DFT results

1. Sc$_3$CoIn$_3$Ge$_2$ (space group P$\bar{6}$2m, no. 189): DFT-r2SCAN electrons per atom (filled shells, In 5p) 2.3, band centre from the Fermi level (filled shells, In 5p) -3.89 eV, electrons per atom (filled shells, Ge 4s) 1.3, band centre from the Fermi level (filled shells, Ge 4s) -9.26 eV, electrons per atom (filled shells, Ge 4p) 3.2, band centre from the Fermi level (filled shells, Ge 4p) -3.31 eV